Calculated properties

NiZr2P2(10-10) in P63/mmc, no. 194, non-spin-polarized; DFT (r2SCAN); work function φ 4.15 eV
RuScLiTe(110) in F-43m, no. 216; DFT (r2SCAN); work function φ 2.65 eV
Au4CuTa5(100) in Cmmm, no. 65; DFT (PBEsol); work function φ 4.98 eV
skutterudite Ir2Sn3Se3(10-11); r2SCAN+rVV10; work function φ 4.58 eV
Pd4SrB(10-11) in P6/mmm, no. 191; DFT (r2SCAN); work function φ 3.45 eV
CoReHf2(331) in Fm-3m, no. 225; DFT (r2SCAN); work function φ 4.07 eV
Fe2Co3Pd5 in P4/mmm, (110) surface; DFT (r2SCAN); work function φ 4.90 eV
Ag2Pd2Hf(151) in Cmmm, no. 65; DFT (PBEsol); work function φ 4.61 eV
La3BC2N in Cmcm, (010) surface; DFT (PBEsol); work function φ 2.18 eV
ordered In0.5Al0.5Se(100) in I4/mcm, no. 140; r2SCAN+rVV10; work function φ 5.20 eV
La2K2Se3(0001) in R-3m, no. 166; r2SCAN+rVV10; work function φ 2.78 eV
ZnIrY(101) in Pnma, no. 62; DFT (r2SCAN); work function φ 4.07 eV
TiTe5(021) in Cmcm, no. 63; r2SCAN+D4; work function φ 4.60 eV
ordered NiGe0.75Si0.25(012) in P21/m, no. 11, non-spin-polarized; DFT (r2SCAN); work function φ 4.74 eV
Ga2Ag4Mg5(100) in Pbam, no. 55; DFT (r2SCAN); work function φ 4.12 eV
AuHf(110) in Cmcm, no. 63; DFT (r2SCAN); work function φ 3.10 eV